{"formula": "the gas-phase dissociative electron attachment e⁻ + HfMe4 → HfMe3 + CH3⁻", "xc": "CCSD(T)//ωB97X-D3(BJ)", "remark": "not checked against measurements", "thermochemical threshold energy at 0 K [eV]": 3.45}
{"formula": "Ti-doped polar orthorhombic ZrO2 (Pca2₁) with Ti on 9.38% of cation sites", "case": "zero external stress, single Zr29Ti3O64 SQS cell, concerted ferroelectric switching via tetragonal geometry", "xc": "r2SCAN+rVV10", "volume per cation site (at the transition state) [Å³]": 33.71, "calculated band gap (at the transition state) [eV]": 3.55}
{"formula": "2L BN (parallel stacking, Ab Bc → Ab Ca sliding)", "case": "compressive normal stress of 8 GPa across the layers, letters run bottom to top, capital letters denote anions", "xc": "rev-vdW-DF2", "remark": "not checked against measurements; sensitive to the choice of valence shells", "sliding barrier [meV per unit cell]": 13.35, "sliding barrier per area [meV/Å²]": 2.450, "peak interlayer shear stress [MPa]": 840}
{"formula": "amorphous InGaZnO4 of low density (4.75 g/cm³)", "case": "Ga atom (neighbours O at 1.80, 1.85, 1.91 and 1.92 Å; nearest metal Zn at 2.81 Å; 4.33 Å from the defect) at an O vacancy (charge +1; the missing O was bonded to 3 In; nearest metals In at 2.0 Å, In at 2.3 Å, In at 2.4 Å, Ga at 3.3 Å and Ga at 3.7 Å)", "xc": "HSE06 on r2SCAN geometries", "remark": "not checked against measurements; a learned potential made the glass; this method's Ga and In couplings were 30 to 70% too small in two measured radicals; the isotropic part lacks core polarization; this form is never the stable one in HSE06", "isotropic ⁶⁹Ga hyperfine coupling [MHz]": 89.0, "principal ⁶⁹Ga hyperfine value (smallest in size) [MHz]": 82.0, "principal ⁶⁹Ga hyperfine value (middle in size) [MHz]": 82.0, "principal ⁶⁹Ga hyperfine value (largest in size) [MHz]": 101}
{"formula": "gaseous 4-MeC6H4NH2⁺", "case": "doublet, cation of: 4-methylaniline", "xc": "ωB97X-D3(BJ)", "zero-point energy [eV]": 3.981}
{"formula": "CH3CH(CH2)NC(CH3)NCH(CH3)CH3 adsorbed on Al-terminated θ-CuAl2(001)", "xc": "rev-vdW-DF2", "remark": "this method missed its lab check", "formation energy (against CH4(g), NH3(g) and H2(g)) [eV]": 5.09}
{"formula": "Ta", "sg": "Im-3m, No. 229", "case": "under uniaxial tension along [211], all other stress components relaxed", "xc": "DFT-r2SCAN", "distance between the Ta-Ta neighbours that the load stretches most (at 0% tensile strain) [Å]": 2.860, "distance between the Ta-Ta neighbours that the load stretches most (at 1% tensile strain) [Å]": 2.882, "distance between the Ta-Ta neighbours that the load stretches most (at 2.5% tensile strain) [Å]": 2.915, "distance between the Ta-Ta neighbours that the load stretches most (at 5% tensile strain) [Å]": 2.972, "distance between the Ta-Ta neighbours that the load stretches most (at 7.5% tensile strain) [Å]": 3.029, "distance between the Ta-Ta neighbours that the load stretches most (at 8.8% tensile strain) [Å]": 3.060}
{"formula": "OH-terminated amorphous SiO2 (4.1 OH nm⁻²)", "case": "reaction O-H* + MoCl5 → O-MoCl4* + HCl at a full inhibitor layer of dichlorodimethylsilane (bound by SiMe2Cl2 + H* → SiC2H6Cl* + HCl; 2.8 per nm²), 1.45 nm² supercell", "xc": "r2SCAN+rVV10", "remark": "not checked against measurements; one patch of a glass that a learned potential made; the slab has a lower form", "transition-state energy (relative to the separated reactants) [eV]": 0.74, "activation barrier (from the adsorbed state) [eV]": 1.25, "shift of the transition-state energy by the inhibitor (inhibited less uninhibited surface, each at its best site) [eV]": 1.15, "reaction energy (from the separated reactants to the adsorbed products) [eV]": 0.37, "reaction energy (from the separated reactants to the separated products) [eV]": 0.18}
{"formula": "surface reaction SiCl3CH3_ads → CH3_ads + SiCl3_ads over Ru(0001)", "xc": "RPBE//rev-vdW-DF2", "remark": "further bonds break past the saddle", "energy of the transition state relative to the gas-phase reactant [eV]": 1.33}
{"formula": "exposed (100) plane of delta-phase ZnCl2", "case": "reaction Zn(N2H4)* + 2 Cl* → Zn vacancy + ZnCl2(N2H4)(g) at a top Zn atom (originally bonded to 4 Cl), 1.82 nm² surface cell", "xc": "RPBE//r2SCAN+rVV10", "remark": "not checked against measurements", "desorption energy of the etch product [eV]": 0.79}
{"formula": "fluorite-type NiSi2", "case": "Si on the Ni site", "xc": "DFT-PBEsol", "remark": "not checked against measurements", "change in formation energy at a hydrostatic volume change of -1.5% [meV]": 137, "change in formation energy at a hydrostatic volume change of +1.5% [meV]": -134, "change in formation energy at -2% biaxial strain in the (001) plane [meV]": 273, "change in formation energy at +2% biaxial strain in the (001) plane [meV]": 46, "change in formation energy at -1% strain under uniaxial stress along [100] [meV]": 32, "change in formation energy at +1% strain under uniaxial stress along [100] [meV]": 2}
{"formula": "O vacancy with added NH near the a-Al2O3/a-In3GaZn2O8 interface", "case": "distance from interface 1 into the amorphous In3GaZn2O8: 0.4 Å", "xc": "HISS", "remark": "one site in one model; shallow levels aren't counted; includes a wider rearrangement of the stack", "stable charge with the Fermi level at the VBM of amorphous In3GaZn2O8 [e]": 4, "stable charge with the Fermi level at the CBM of amorphous In3GaZn2O8 [e]": 0.00}